Calculated properties

bixbyite Y₂O₃, H–vacancy defect pair (Hᵢ–v(O)), charge +1, C1 symmetry; r2SCAN (remark: the H fills the vacancy); mean H–Y distance (defect H to 3 Y neighbours) 2.372 Å; net integrated spin magnetization 0 μ_B